DFT results

formula & space group & system & theory & remark & result \\
\hline
AuAlO3 & C2/c, No. 15 & - & PBE & - & computed smallest direct gap 1.710 eV \\
ScGa2Al2N5 & C2/m, No. 12 & - & PET-OMat-S (machine-learned potential) & without LO-TO splitting & top optical phonon 676 cm⁻¹ \\
NiCo2S4 & C2/m, No. 12 & - & r2SCAN+rVV10 & - & volume 13.9 Å³ per atom \\
Ta2NbVC3 & R3m, No. 160 & at 15 GPa & PBEsol & - & change in volume -4.857 % \\
HfNi5 & F-43m & +3% uniaxial strain along [110] & SevenNet-0 (machine-learned potential) & - & volume 12.5 Å³ per atom \\
HfNb3Si4 & Pmm2, No. 25 & - & PET-OMAD-S (machine-learned potential) & - & volume 16.1 Å³ per atom \\
Rb2LiBiCl6 & P4/mmm & - & PBE & - & energy of formation -1.68 eV per atom \\
CdZnGa4O8 & F-43m & - & PBEsol & doubtful & hole mass (harmonic mean over directions) 2.052 m_e \\